DFT results

PBEsol+D4 gives the (110) surface plane of ordered Zn0.5Cd0.5O (space group No. 123) (slab thickness = 9.2 Å) a surface energy of 0.75 J/m².
DFT (PBE) gives the (11-20) surface plane of ordered Sc0.5Al0.5N (space group No. 166) (slab thickness = 9.2 Å) a surface energy of 2.50 J/m².
DFT (PBEsol) gives the (0001) surface plane of hexagonal sodium antimonide (space group No. 194) (slab thickness = 9.5 Å) (remark: doubtful: it includes the strain energy of another functional's geometry) a surface energy of 0.28 J/m².
DFT (PBE) gives the (111) surface plane of tungsten (W) (slab thickness = 7.3 Å) (remark: doubtful: it includes the strain energy of another functional's geometry) a surface energy of 3.72 J/m². In experiments on W (Im-3m), the mean surface energy is 2.8 J/m² (solid-vapor surface).
revPBE+D3 gives the (11-20) surface plane of KMgAs (potassium magnesium arsenide) (space group No. 186) (slab thickness = 6.7 Å) (remark: doubtful: it includes the strain energy of another functional's geometry) a surface energy of 0.60 J/m².
DFT (PBE) predicts that the (010) surface plane of ordered Ta0.5Nb0.5P (space group No. 44) (slab thickness = 8.4 Å) has a surface energy of 2.72 J/m².
r2SCAN meta-GGA predicts that the (001) surface plane of rocksalt indium phosphide (slab thickness = 13.6 Å) has a surface energy of 0.45 J/m². Measurements on InP (F-43m) find a surface energy of 0.86 J/m² ((110) face, fracture surface energy).
PET-MAD-S 1.6 (machine-learned potential) gives the (10-10) surface plane of wurtzite aluminum arsenide (space group No. 186) (slab thickness = 14.0 Å) a surface energy of 0.75 J/m².
MACE-MPA-0 (machine-learned potential) gives the (001) surface plane of HfSnO4 (hafnium tin oxide) (space group No. 14) (slab thickness = 10.8 Å) a surface energy of 1.33 J/m².
PET-OMAD-S (machine-learned potential) predicts that the (10-10) surface of delafossite CuInO2 (space group R-3m) (5.8 Å film) has a surface energy of 1.32 J/m².
DFT (PBEsol) predicts that the (11-20) surface plane of ordered MnSe0.5Te0.5 (space group No. 160) (slab thickness = 8.5 Å) (remark: not the ground state) has a surface energy of 0.39 J/m².
DFT (PBE) gives the (11-20) surface plane of Al3AsSb2 (space group No. 156) (slab thickness = 4.2 Å) (remark: doubtful: it includes the strain energy of another functional's geometry) a surface energy of 0.48 J/m².